With DFT-PBE, we obtain for alpha-magnesium hydride [P42/mnm, #136] a theoretical energy gap of 3.72 eV.
With DFT-HSE06, we obtain for Ac3BiTe6 [R-3c, #167] a theoretical energy gap of 1.40 eV.
Calculations on Si (silicon) [I-42d, #122] with DFT-HSE06 yield a theoretical energy gap of 1.32 eV. Experiment gives Si (crystalline, Fd-3m) a band gap of 1.1 eV.
Calculations on Zn3H2Cl4 [C2] with DFT-HSE06 yield a theoretical energy gap of 5.60 eV.
With DFT-r2SCAN, we obtain for NaFe2CuAs2 [P4/nmm, #129] a theoretical energy gap of 0.00 eV.
Calculations on Ag3CuF6 [I4/m] with DFT-HSE06 yield a theoretical energy gap of 1.84 eV.
With r2SCAN+rVV10, we obtain for Sr(OH)Cl (strontium hydroxide chloride) [P63mc, #186] a theoretical energy gap of 5.66 eV.
With DFT-r2SCAN, we obtain for Na3MnO4 [Pmn21] a theoretical energy gap of 1.84 eV.